Computed values

## ordered Mg0.25Cd0.25Zn0.5O (space group Amm2), +2.4% biaxial strain in the (001) plane, other dimensions held
PBEsol+D3 results
directionally averaged hole effective mass (harmonic mean): 0.493 m_0
strain energy E_s: 12.93 meV per atom
⟨σ_∥⟩ (tension positive): 6.343 GPa

## ordered MnS0.5Te0.5 (space group Pm)
DFT-PBEsol results
formation energy per atom: -0.26 eV/atom

## GaNbO4 (gallium niobate) (space group Cmmm), +1% biaxial strain in the (001) plane
HSE06@PBE results
theoretical bandgap: 3.45 eV

## copper tin zinc oxide (CuSn2Zn3O6) (space group Pmm2), at 6 GPa
DFT (LDA) results
atomic volume: 11.9 Å³/atom

## Fe-Pt-Ni compound FePtNi6 (space group P4/mmm), +3.6% shear strain between [110] and [001]
DFT-PBEsol results
theoretical bandgap: 0.00 eV

## barium lead zirconium oxide (BaPbZr2O6) (space group Pmm2), +3% uniaxial strain along [001]
vdW-DF results
remark: doubtful
m_e*: 0.70 m_0

## ordered Cd0.5Zn0.5F2 (space group Cmmm), -1% uniaxial strain along [100]
DFT-PBEsol results
low-frequency dielectric constant: 8.1

## potassium silver selenide (K5AgSe3) (space group P-62m)
DFT-r2SCAN results
remark: doubtful
directionally averaged hole effective mass (harmonic mean): 4.374 m_0